(010) Y2NiMnO6 surface (P2_1/c), O-terminated, with O and Y beneath
functional: r²SCAN+U
γ_surf: 1.6 J/m^2

(11-1) M'-type GdTaO4 surface, O-terminated, with 2 O beneath
functional: DFT (r2SCAN)
γ_surf: 0.9 J/m^2

(001) TmAu2 surface (I4/mmm), Au-terminated, with Tm beneath
functional: DFT (r2SCAN)
γ_surf: 1.4 J/m^2

(011) Y6Co2Ga surface (Immm), terminated by half a layer of Ga, with Y beneath
functional: DFT (r2SCAN)
γ_surf: 1.2 J/m^2

SrHfV2O8 (C2/m), (001) surface, ending in half a plane of Sr over O
functional: DFT (r2SCAN)
γ_surf: 0.7 J/m^2

(10-1) Nb9MoO25 surface (C2), O-terminated, with Nb, O (out of NbO), half a layer of O, Nb (out of NbO), O, O and O beneath
functional: r²SCAN+U
γ_surf: 0.9 J/m^2

CaLaAl3O7 (P21), (001) surface, ending in O over LaAlO
functional: DFT (r2SCAN)
γ_surf: 1.5 J/m^2

(110) Cr3Si-type Nb3Al surface, terminated by half a layer of Nb, with Nb and Al beneath
functional: DFT (r2SCAN)
γ_surf: 2.4 J/m^2

(10-10) TiCrAs surface (P-62m), Ti-terminated, with As beneath
functional: DFT (r2SCAN)
γ_surf: 1.8 J/m^2

(010) SrAl2Te2Se2 surface (Cccm), terminated by half a layer of Sr, with Te beneath
functional: r²SCAN+rVV10
γ_surf: 0.4 J/m^2

(100) Ba4Mg(CN2)4F2 surface (P2_1/c), N-terminated, with C beneath
functional: DFT (r2SCAN)
γ_surf: 0.6 J/m^2

(01-1) HfTi3O8 surface (P-1), TiO-terminated, with half a layer of O and 2 O beneath
functional: DFT (r2SCAN)
γ_surf: 1.0 J/m^2

(11-20) CaLaPS surface (R3m), CaLaPS-terminated, with CaLaPS beneath
functional: r²SCAN+rVV10
γ_surf: 1.3 J/m^2

Mg4Ag2In5 (P2/m), (100) surface, ending in half a plane of In over In and Mg
functional: DFT (r2SCAN)
γ_surf: 0.6 J/m^2

(010) Mg2CdS3 surface (Fdd2), MgCdS2-terminated, with S beneath
functional: DFT (r2SCAN)
γ_surf: 0.6 J/m^2

(001) YAgSe2 surface (P2_12_12_1), Se-terminated, with YAg, Se and Se beneath
functional: DFT (r2SCAN)
γ_surf: 0.5 J/m^2